Q: What does r2SCAN on r2SCAN+rVV10 geometries give for a C atom (in C8H18N2W; bonded to N and 3 C; one of 2 alike) of the adsorbed product of the step O-H* + O-W(NtBu)2(NMe2)* → (O)2W(NtBu)2* + HNMe2 (earlier: W(NtBu)2(NMe2)2 binds at O-H and loses NMe2 as HNMe2) on non-crystalline SiO2 carrying 4.1 OH per nm² of surface (coverage 0.69 × 10¹⁴ cm⁻²) (remark: one small patch, and a learned potential made the glass; the surface is metastable, as it has a lower form; the product may have lower forms)?
A: The initial-state Bader charge of C (no core hole) is 0.43 e, the Bader atomic charge q(C) in the core-hole final state, hole charge counted is -0.69 e, the Bader electrons gained by the adsorbate upon core-hole creation (overestimates the charge transfer) is 0.12 and the range (max − min) of C 1s shifts over like atoms in the initial-state approximation is 0.31 eV.